Calculated properties

* α-cristobalite SiO2(101) with 4.9 single silanols per nm², reaction O-Ti(C5Me5)(OMe)2* + O3 → O-Ti(OMe)2(C5Me5O3)* (oxidant's insertion; following O-H* + Ti(C5Me5)(OMe)3 → O-Ti(C5Me5)(OMe)2* + MeOH; the grafted Ti is bonded to one O of the surface), 1.63 nm² cell: RPBE//r²SCAN+rVV10 (remark: not checked against measurements; one determinant describes ozone poorly) forward activation energy, maximum minimum-to-transition-state rise 0.67 eV, TS energy vs. separated reactants 0.68 eV, reverse barrier (largest rise from a minimum to a saddle) 0.61 eV